Computed values

compound, symmetry, system, functional, remark, DOS near EF (about ±0.4 eV) [states/eV per atom]
Al8C3Si3, P1, -, GGA-PBEsol, -, 0.213
Sn2ZnNi, P-3m1, "silver at the zinc position, -2% equibiaxial strain parallel to (0001), Ag doping level 16.7%", r²SCAN, -, 0.351
SnSi7, P3m1, "neutral tin monovacancy, simulation box of 32 atoms", r²SCAN, -, 0.197
Ir3RuO8, Cmmm, "fluorine at the oxygen position (site 3 of 3), 6.25% F-doped", DFT-LDA, -, 0.494
PdSe2, Pa-3, -, GGA-PBE, -, 0.564
Ag2CuSn, P21/m, "Pb substituting for Ag (11-fold site), under -1.2% of biaxial strain in the (001) plane (on the ordered crystal's own axes), 25% Pb", GGA-PBEsol, -, 0.331
cubic Laves phase Ni2Zr, -, "iron at the nickel position, 6.25% Fe-doped", DFT-LDA, -, 1.025
SnSi3Ge4, R3m, "arsenic at the germanium position (site 2 of 4), 6.25% As-doped", GGA-PBE, doubtful, 0.140